First-principles data

Formula	Case	Theory	Remark	Result
adsorbed NH3 on the Co/Si-terminated (100) surface of CoSi	1.17 nm² cell	rev-vdW-DF2	not checked against measurements	E_ads per adsorbate at 0.9 nm⁻² (average, negative = bound) -1.23 eV; E_ads per adsorbate at 3.4 nm⁻² (average, negative = bound) -1.04 eV; E_ads per adsorbate at 5.1 nm⁻² (average, negative = bound) -0.93 eV
adsorbed CO on the Co/Si-terminated (110) surface of CoSi2	1.21 nm² cell	optB88-vdW//rev-vdW-DF2	not checked against measurements	E_ads per adsorbate at 9.9 nm⁻² (average, negative = bound) -1.31 eV; E_ads per adsorbate at 10.7 nm⁻² (average, negative = bound) -1.17 eV
an adlayer of NH3 on Si-terminated tetragonal MoSi2(112)	1.24 nm² cell	r²SCAN+rVV10//rev-vdW-DF2	not checked against measurements	E_ads per adsorbate at 0.8 nm⁻² (average, negative = bound) -1.09 eV; E_ads per adsorbate at 3.2 nm⁻² (average, negative = bound) -0.72 eV; E_ads per adsorbate at 4.8 nm⁻² (average, negative = bound) -0.56 eV
θ-CuAl2(001) slab with Al termination and an AlCl adsorbate layer	1.46 nm² cell	optB88-vdW//rev-vdW-DF2	not checked against measurements; lies above a mixture of thinner and denser layers in rev-vdW-DF2	E_ads per adsorbate at 5.5 nm⁻² (average, negative = bound) -1.82 eV; E_ads per adsorbate at 6.8 nm⁻² (average, negative = bound) -1.80 eV
an adlayer of CO on Si-terminated PtSi(011) (axes b < a < c)	1.58 nm² cell	RPBE//rev-vdW-DF2	not checked against measurements; the surface itself rearranges; at best metastable in rev-vdW-DF2	E_ads per adsorbate at 7.6 nm⁻² (average, negative = bound) -0.20 eV; E_ads per adsorbate at 10.8 nm⁻² (average, negative = bound) 0.12 eV
an adlayer of C6H6 on Mo(321)	1.67 nm² cell	optB88-vdW//rev-vdW-DF2	not checked against measurements	E_ads per adsorbate at 0.6 nm⁻² (average, negative = bound) -2.28 eV; E_ads per adsorbate at 1.2 nm⁻² (average, negative = bound) -2.26 eV; E_ads per adsorbate at 1.8 nm⁻² (average, negative = bound) -2.25 eV; E_ads per adsorbate at 2.4 nm⁻² (average, negative = bound) -2.12 eV
AlCl(ads) on Co(0001)	0.85 nm² cell	optB88-vdW//rev-vdW-DF2	not checked against measurements	E_ads per adsorbate at 1.2 nm⁻² (average, negative = bound) -2.61 eV; E_ads per adsorbate at 5.9 nm⁻² (average, negative = bound) -2.75 eV; E_ads per adsorbate at 7.1 nm⁻² (average, negative = bound) -2.77 eV; E_ads per adsorbate at 8.2 nm⁻² (average, negative = bound) -2.77 eV; E_ads per adsorbate at 9.4 nm⁻² (average, negative = bound) -2.75 eV; E_ads per adsorbate at 10.6 nm⁻² (average, negative = bound) -2.56 eV
C2H4(ads) on Rh(211)	1.07 nm² cell	RPBE//rev-vdW-DF2	a forced packing, past saturation	E_ads per adsorbate at 7.5 nm⁻² (average, negative = bound) 0.22 eV
an adlayer of chd on Ru(10-11)	1.59 nm² cell, chd: 1,3-cyclohexadiene	rev-vdW-DF2	not checked against measurements; at best metastable in rev-vdW-DF2	E_ads per adsorbate at 0.6 nm⁻² (average, negative = bound) -2.77 eV; E_ads per adsorbate at 2.5 nm⁻² (average, negative = bound) -2.68 eV
CH3-covered Si-terminated IrSi(011) (cell axes b < a < c)	1.57 nm² cell	optB88-vdW//rev-vdW-DF2	not checked against measurements	E_ads per adsorbate at 10.2 nm⁻² (average, negative = bound) -2.11 eV
tetragonal WSi2(112) slab with Si termination and a CH3 adsorbate layer	1.24 nm² cell	optB88-vdW//rev-vdW-DF2	not checked against measurements; the surface itself rearranges; at best metastable in rev-vdW-DF2	E_ads per adsorbate at 11.3 nm⁻² (average, negative = bound) -1.80 eV
an adlayer of CH3 on Si-terminated ZrSi2(021) (axes c < a < b)	0.92 nm² cell	optB88-vdW//rev-vdW-DF2	not checked against measurements; the surface itself rearranges	E_ads per adsorbate at 8.7 nm⁻² (average, negative = bound) -2.14 eV
adlayer of dmbd on Al-terminated RuAl(100)	1.07 nm² cell, dmbd: 2,3-dimethylbutadiene	rev-vdW-DF2	not checked against measurements	E_ads per adsorbate at 0.9 nm⁻² (average, negative = bound) -2.01 eV; E_ads per adsorbate at 1.9 nm⁻² (average, negative = bound) -1.80 eV; E_ads per adsorbate at 2.8 nm⁻² (average, negative = bound) -1.58 eV
adsorbed CO on the Ni/Si-terminated (111) surface of NiSi	1.16 nm² cell	RPBE//rev-vdW-DF2	not checked against measurements; a forced packing, past saturation	E_ads per adsorbate at 11.2 nm⁻² (average, negative = bound) -0.23 eV
an adlayer of NO on Si-terminated C54-TiSi2(111)	1.36 nm² cell	RPBE//rev-vdW-DF2	not checked against measurements; at best metastable in rev-vdW-DF2; lies above a mixture of thinner and denser layers in rev-vdW-DF2	E_ads per adsorbate at 5.9 nm⁻² (average, negative = bound) -1.36 eV
PF3(ads) on Ni(111)	0.85 nm² cell	optB88-vdW//rev-vdW-DF2	not checked against measurements; at best metastable in rev-vdW-DF2; a forced packing, past saturation	E_ads per adsorbate at 7.1 nm⁻² (average, negative = bound) -0.25 eV
an adlayer of NH3 on Si-terminated TaSi2(10-12)	1.53 nm² cell	r²SCAN+rVV10//rev-vdW-DF2	not checked against measurements	E_ads per adsorbate at 0.7 nm⁻² (average, negative = bound) -0.98 eV; E_ads per adsorbate at 2.6 nm⁻² (average, negative = bound) -0.77 eV; E_ads per adsorbate at 3.9 nm⁻² (average, negative = bound) -0.64 eV; E_ads per adsorbate at 4.6 nm⁻² (average, negative = bound) -0.56 eV; E_ads per adsorbate at 5.2 nm⁻² (average, negative = bound) -0.48 eV
an adlayer of CO on Pt(111)	1.29 nm² cell	RPBE//rev-vdW-DF2	the surface itself rearranges; a forced packing, past saturation	E_ads per adsorbate at 15.5 nm⁻² (average, negative = bound) -0.19 eV
adsorbed NO on the Hf/N-terminated (100) surface of HfN	1.03 nm² cell	RPBE//rev-vdW-DF2	not checked against measurements; the surface itself rearranges; at best metastable in rev-vdW-DF2; a structure isn't fully relaxed; may be far too high, as forms that rebuild the surface were set aside	E_ads per adsorbate at 7.8 nm⁻² (average, negative = bound) -1.80 eV
adlayer of iPr-dad on Al/Co-terminated CoAl(110)	1.6 nm² cell, iPr-dad: 1,4-diisopropyl-1,4-diazabutadiene	optB88-vdW//rev-vdW-DF2	not checked against measurements	E_ads per adsorbate at 0.6 nm⁻² (average, negative = bound) -3.07 eV; E_ads per adsorbate at 1.3 nm⁻² (average, negative = bound) -3.15 eV; E_ads per adsorbate at 1.9 nm⁻² (average, negative = bound) -2.78 eV
an adlayer of CO on Si-terminated MnP-type RhSi(011) (axes b < a < c)	1.58 nm² cell	optB88-vdW//rev-vdW-DF2	not checked against measurements; at best metastable in rev-vdW-DF2	E_ads per adsorbate at 12.6 nm⁻² (average, negative = bound) -0.70 eV
an adlayer of NH3 on Ir(111)	1.03 nm² cell	rev-vdW-DF2	-	E_ads per adsorbate at 1.0 nm⁻² (average, negative = bound) -1.30 eV; E_ads per adsorbate at 1.9 nm⁻² (average, negative = bound) -1.20 eV; E_ads per adsorbate at 2.9 nm⁻² (average, negative = bound) -1.11 eV; E_ads per adsorbate at 3.9 nm⁻² (average, negative = bound) -1.04 eV; E_ads per adsorbate at 4.8 nm⁻² (average, negative = bound) -0.88 eV; E_ads per adsorbate at 5.8 nm⁻² (average, negative = bound) -0.79 eV
adlayer of vtms on Cu(111)	1.41 nm² cell, vtms: vinyltrimethylsilane, SiC5H12	rev-vdW-DF2	not checked against measurements	E_ads per adsorbate at 0.7 nm⁻² (average, negative = bound) -0.63 eV; E_ads per adsorbate at 1.4 nm⁻² (average, negative = bound) -0.64 eV; E_ads per adsorbate at 2.1 nm⁻² (average, negative = bound) -0.65 eV
C6H6 adlayer on the Si-terminated Mo5Si3(110) surface	1.68 nm² cell	r²SCAN+rVV10//rev-vdW-DF2	not checked against measurements	E_ads per adsorbate at 0.6 nm⁻² (average, negative = bound) -0.54 eV; E_ads per adsorbate at 1.2 nm⁻² (average, negative = bound) -0.55 eV; E_ads per adsorbate at 1.8 nm⁻² (average, negative = bound) -0.56 eV; E_ads per adsorbate at 2.4 nm⁻² (average, negative = bound) -0.57 eV; E_ads per adsorbate at 3.0 nm⁻² (average, negative = bound) -0.60 eV; E_ads per adsorbate at 3.6 nm⁻² (average, negative = bound) -0.57 eV
NO adlayer on the Al-terminated Al3Ti(110) surface	1.4 nm² cell	r²SCAN+rVV10//rev-vdW-DF2	not checked against measurements; the surface itself rearranges; at best metastable in rev-vdW-DF2	E_ads per adsorbate at 2.9 nm⁻² (average, negative = bound) -3.00 eV; E_ads per adsorbate at 5.7 nm⁻² (average, negative = bound) -2.72 eV
an adlayer of NO on Sc/Si-terminated ScSi(010) (axes c < a < b)	1.16 nm² cell	RPBE//rev-vdW-DF2	not checked against measurements; the surface itself rearranges; at best metastable in rev-vdW-DF2; the program warned about an electronic state; may be far too high, as forms that rebuild the surface were set aside	E_ads per adsorbate at 8.6 nm⁻² (average, negative = bound) -2.43 eV
adsorbed NO on the Al/Ni-terminated (110) surface of NiAl	0.94 nm² cell	optB88-vdW//rev-vdW-DF2	not checked against measurements; the surface itself rearranges	E_ads per adsorbate at 8.5 nm⁻² (average, negative = bound) -1.72 eV
an adlayer of NO on Si-terminated HfSi(210) (axes b < c < a)	1.07 nm² cell	rev-vdW-DF2	not checked against measurements	E_ads per adsorbate at 0.9 nm⁻² (average, negative = bound) -3.35 eV; E_ads per adsorbate at 3.7 nm⁻² (average, negative = bound) -3.27 eV; E_ads per adsorbate at 5.6 nm⁻² (average, negative = bound) -2.98 eV
AlF(ads) on W(110)	1.14 nm² cell	r²SCAN+rVV10//rev-vdW-DF2	not checked against measurements; lies above a mixture of thinner and denser layers in rev-vdW-DF2	E_ads per adsorbate at 3.5 nm⁻² (average, negative = bound) -3.67 eV; E_ads per adsorbate at 5.3 nm⁻² (average, negative = bound) -3.62 eV